B4 Ti3 (#71) | MS-B86bl | density of states within about 0.2 eV of the Fermi level 0.319 states/eV per atom
C1 Ga1 Ti6 (#148) | DFT-HSE06 | density of states within about 0.2 eV of the Fermi level 0.539 states/eV per atom